Simulation summary

When the (110) surface of CoTi (Pm-3m) (6.2 Å film) is calculated with DFT-LDA (remark: doubtful), the density of states within about 0.2 eV of the Fermi level is 0.760 states/eV per atom.

When the (001) surface of CaCl2-type CaBr2 (Pnnm) (10.8 Å film) is calculated with revTPSS, the electron affinity is 1.72 eV.

We ran DFT-LDA on a (001)-oriented CrMoSi<sub>2</sub> surface (P2<sub>1</sub>) (film thickness 4.7 Å) (remark: doubtful: it includes the strain energy of another functional's geometry) and found that its surface energy is 2.52 J/m².

When Al<sub>2</sub>In<sub>3</sub>As<sub>4</sub>Sb (P1) is calculated with r²SCAN, the calculated widest gap near the Fermi level is 0.725 eV and the calculated gap between filled and empty levels is 0.725 eV.